Calculated properties

At the B3LYP level, In4AlGaAs6 (space group Cm, no. 8) (remark: doubtful: it includes the strain energy of another functional's geometry) shows an energy of mixing from In2GaAs3 and In2AlAs3 in the Imm2 structure of 0.521 meV/atom.